DFT results

θ-Al2O3 [C2/m], Hf on Al's site next to Mg on Al's site, charge -1, spin 1/2, on the Al site with 6 O at a mean 1.93 Å and the Al site with 6 O at a mean 1.93 Å, about C1 symmetry, nucleus: O with 2 Al at 1.75 to 1.82 Å and 1 Hf at 2.05 Å, 2.05 Å from the atom with the most spin / HSE06 hybrid DFT / atomic p spin population ρp (PAW sphere): 0.028 electrons
monoclinic HfO2 [No. 14], N-Ca pair (NO–CaHf), charge 0, spin 1/2, on the O site with 3 Hf at a mean 2.08 Å, about C1 symmetry, nucleus: N with 1 O at 1.37 Å, 2 Hf at 2.28 to 2.40 Å and 1 Ca at 2.43 Å, part of the defect and with the most spin / HSE06 hybrid DFT / atomic p spin population ρp (PAW sphere): 0.476 electrons
wurtzite AlN [No. 186], Ti-Mg pair (TiAl–MgAl), charge +1, spin 1/2, about Cs symmetry, nucleus: N with 4 Al at 1.89 to 1.90 Å, 2.91 Å from the atom with the most spin / HSE06 hybrid DFT / atomic p spin population ρp (PAW sphere): 0.045 electrons
m-ZrO2, Nb-C pair (NbZr–CO), charge 0, spin 1/2, on the O site with 4 Zr at a mean 2.21 Å, about C1 symmetry, nucleus: O with 3 Zr at 2.05 to 2.17 Å, 2.95 Å from the atom with the most spin / HSE06 hybrid DFT (remark: this charge is never the stable one) / atomic p spin population ρp (PAW sphere): 0.016 electrons